Simulation summary

Crystal  Symmetry  Functional  Formation energy [eV per atom]
Sc2BGe2  I4/mmm  revTPSS  -0.15